Simulation summary

LaCo$_{2}$CmO$_{6}$ in Pmc2$_{1}$, no. 26 by r2SCAN+U => calculated bandgap energy 1.29 eV
NdCdGa in P$\bar{6}$2m, no. 189 by DFT-r2SCAN => nearest-neighbour Cd–Ga distance 2.84 Å, nearest-neighbour Nd–Ga distance 3.11 Å
SrCo2Al9 in I41/amd by DFT-r2SCAN => unscreened Drude plasma frequency ħω_p 2.28 eV, unscreened plasma energy (minimum over polarisation directions) 1.68 eV, first (lowest) plasmon energy 15.69 eV, solar absorptivity of the opaque material 40 %, visible transmittance T$_{vis}$ at a film thickness of 10 nm 17 %, width of the photon-energy range with hyperbolic dispersion 0.00 eV
LiPaTiO$_{5}$ in C2/c, no. 15 by r2SCAN shifted to the HSE06 gap => static index of refraction (electronic only) 1.93, high-frequency dielectric constant 3.73, real part of the complex refractive index at 589 nm 1.97, long-wavelength birefringence 0.082, birefringence at 589 nm 0.090, reciprocal dispersive power 33
YRe$_{4}$Si$_{2}$ in P4$_{2}$/mnm, no. 136 by DFT-r2SCAN => density 13.2 g/cm^3
Ca$_{5}$Pd$_{4}$In in P4/mmm, no. 123 by DFT-r2SCAN => bare plasma frequency ω$_{pl}$ 4.79 eV, RMS Fermi velocity 7.27 ×10⁵ m/s, ρ$_{0λ}$ product 17.0 ×10⁻¹⁶ Ω m², minimum plasma frequency 4.62 eV, largest principal plasma frequency 5.13 eV, ρ × λ (best axis) 13.7 ×10⁻¹⁶ Ω m²
La$_{2}$Pt$_{4}$ZnSn$_{3}$ in P$\bar{4}$m2, no. 115 by DFT-r2SCAN => DOS at E$_{F}$ with SOC 0.52 per eV per atom
Au$_{2}$SiTe$_{3}$ in Cc, no. 9 by r2SCAN+rVV10 => shear modulus G 16.4 GPa, Young modulus 41.8 GPa, Poisson's ratio 0.27, density 8.00 g/cm^3, bulk modulus 29.3 GPa, universal elastic anisotropy index 0.80